First-principles data

RPBE + harmonic transition-state theory on rescaled r2SCAN geometries and vibrations gives Ar migration by the interstitial mechanism in CoAl in Pm-3m (under 1 bar of Ar, as if the solution stayed dilute and no compound formed) (remark: not checked against measurements; run without spin, though r2SCAN would give the crystal moments; the small cell strains the interstitial, raising its energy; the small cell strains the saddle, raising its energy) a base-10 logarithm of the permeability in atoms per meter per second at 100 °C of -167.0, a base-10 logarithm of the permeability in atoms per meter per second at 400 °C of -85.7 and a base-10 logarithm of the permeability in atoms per meter per second at 800 °C of -48.0.